Simulation summary

Calculations on a niobium-for-magnesium substitution (Nb_Mg) in magnesium vanadium oxide (MgV2O4) in I41/amd (1-in-4 replacement) with HSE06 (remark: not the ground state; doubtful: the run may have ended in a false, metastable or unconverged electronic or spin state) yield a spin polarisation of the electronic states near the Fermi level of 98.96 %.